{"compound": "reaction Cu(hfac)2* → Cu(hfac)* + hfac* on Al-terminated θ-CuAl2(001) precovered with 3.8 CH3 per nm²", "system": "1.83 nm² cell, hfac: hexafluoroacetylacetonate", "method": "harmonic transition-state theory on RPBE//rev-vdW-DF2", "remark": "the saddle has no imaginary mode on a rigid slab; the surface itself rearranges; the search may have missed a lower arrangement of the layer; may be too fast, as any rise to the separated fragments isn't counted", "base-10 logarithm of the reaction probability per incident gas molecule at 300 °C, if not blocked by the layer": 0.0}
{"compound": "bond-breaking step MoOCl4* → MoCl4* + O* on oxygen-precovered molybdenum (321), 10.8 O nm⁻²", "system": "periodic surface cell of 1.11 square nanometres", "method": "harmonic transition-state theory on optB88-vdW//rev-vdW-DF2", "remark": "the same calculation in rev-vdW-DF2 missed its lab check on clean surfaces' barriers; the layer rearranges into a higher form than its reference, and a lower one may exist; the barrier may be far too high, as the top wasn't joined to the reactant; no saddle, as the path falls straight to the products; may be too fast, as any rise to the separated fragments isn't counted", "base-10 logarithm of the reaction probability per incident gas molecule at 300 °C, if not blocked by the layer": 0.0}
{"compound": "the reaction SiH3OC(CH3)(CHC(CH3)(O))* → SiH2OC(CH3)(CHC(CH3)(O))* + H* on Ir(111)", "method": "harmonic transition-state theory on r²SCAN+rVV10//rev-vdW-DF2", "remark": "the same calculation in rev-vdW-DF2 missed its lab check on barriers; the barrier may be far too high, as the path may not begin at the reactant's lowest pose; it probably has a faster way to split; no saddle was found on the path; further bonds break past the saddle", "log10 of the fraction of gas-phase collisions with the surface that lead to reaction at 300 °C": 0.0}
{"compound": "reaction Ru(acac)3* → Ru(CH3C(O)CHC(CH2)O)(acac)2* + H* on Ru(0001) precovered with 1.3 acac per nm²", "system": "1.59 nm² cell, acac: acetylacetonate", "method": "harmonic transition-state theory on rev-vdW-DF2", "remark": "this method missed its lab check on clean surfaces' barriers; any barrier to entering the layer is left out; may be too fast, as any rise to the separated fragments isn't counted", "base-10 logarithm of the reaction probability per incident gas molecule at 300 °C, if not blocked by the layer": 0.0}
{"compound": "elementary step SiH3CH3* → CH3* + SiH3* on Ti5Si3(0001) with mixed Si/Ti termination", "method": "harmonic transition-state theory on RPBE//rev-vdW-DF2", "remark": "the program warned about an electronic state; it probably has a faster way to split", "log10 of the fraction of gas-phase collisions with the surface that lead to reaction at 300 °C": -0.8}
{"compound": "dissociation of adsorbed O2 into 2 O adatoms on Rh(111) at an acetylacetonate coverage of 1.3 nm⁻²", "system": "1.57 nm² cell, acac: acetylacetonate", "method": "harmonic transition-state theory on r²SCAN+rVV10//rev-vdW-DF2", "remark": "the same calculation in rev-vdW-DF2 missed its lab check on clean surfaces' barriers; any barrier to entering the layer is left out; the slab's lower magnetic state isn't used", "base-10 logarithm of the reaction probability per incident gas molecule at 300 °C, if not blocked by the layer": 0.0}
{"compound": "the reaction CH3C(CH2)CH3* → CH3C(CH2)CH2* + H* on Al-terminated RuAl(100) precovered with 1.9 tmm per nm²", "system": "1.07 nm² cell, tmm: trimethylenemethane", "method": "harmonic transition-state theory on RPBE//rev-vdW-DF2", "remark": "any barrier to entering the layer is left out", "base-10 logarithm of the reaction probability per incident gas molecule at 300 °C, if not blocked by the layer": -16.6}
{"compound": "reaction Ni(acac)2* → Ni(acac)* + acac* on Ni/Si-terminated NiSi(111) precovered with 1.3 acac per nm²", "system": "1.54 nm² cell, acac: acetylacetonate", "method": "harmonic transition-state theory on RPBE//rev-vdW-DF2", "remark": "the saddle has no imaginary mode on a rigid slab; may be too fast, as any rise to the separated fragments isn't counted; DFT didn't follow the whole path", "base-10 logarithm of the reaction probability per incident gas molecule at 300 °C, if not blocked by the layer": -17.0}
{"compound": "decomposition of Si2H6* to SiH3SiH2* + H* over silicon-terminated tetragonal MoSi2(112) with preadsorbed oxygen (7.3 atoms/nm²)", "system": "periodic surface cell of 1.24 square nanometres", "method": "harmonic transition-state theory on r²SCAN+rVV10//rev-vdW-DF2", "remark": "the same calculation in rev-vdW-DF2 missed its lab check on clean surfaces' barriers; the layer has a lower arrangement that the search missed; the surface itself rearranges; counts from the reactant's rearranged layer; may include a further rebuilding of the surface; a lower path may have been missed; any barrier to entering the layer is left out", "base-10 logarithm of the reaction probability per incident gas molecule at 300 °C, if not blocked by the layer": -1.8}
{"compound": "reaction Ni(Me-amd)2* → Ni(Me-amd)* + Me-amd* on Ni-terminated δ-Ni2Si(100) (axes b < a < c) precovered with 6.4 CH3 per nm²", "system": "1.57 nm² cell, Me-amd: N,N'-dimethylacetamidinate", "method": "harmonic transition-state theory on rev-vdW-DF2", "remark": "this method missed its lab check on clean surfaces' barriers; the barrier may be too high, as the path starts above the reactants' lowest state; the saddle has no imaginary mode on a rigid slab; the surface itself rearranges; the layer rearranges into a higher form than its reference, and a lower one may exist; DFT didn't follow the whole path; the saddle is mainly another motion than the bond's breaking; may be too fast, as any rise to the separated fragments isn't counted", "base-10 logarithm of the reaction probability per incident gas molecule at 300 °C, if not blocked by the layer": -2.8}
{"compound": "elementary step AlH2I* → AlH2* + I* at the Al/Ir-terminated (110) surface of IrAl", "method": "harmonic transition-state theory on rev-vdW-DF2", "remark": "this method missed its lab check on barriers; the barrier may be far too high, as the path may not begin at the reactant's lowest pose; the saddle is mainly another motion than the bond's breaking", "log10 of the fraction of gas-phase collisions with the surface that lead to reaction at 300 °C": 0.0}
{"compound": "the reaction AlFI2* → AlI2* + F* on Al/Co-terminated CoAl(110)", "method": "harmonic transition-state theory on rev-vdW-DF2", "remark": "this method missed its lab check on barriers; the barrier may be too low, as DFT didn't follow the whole path", "log10 of the fraction of gas-phase collisions with the surface that lead to reaction at 300 °C": 0.0}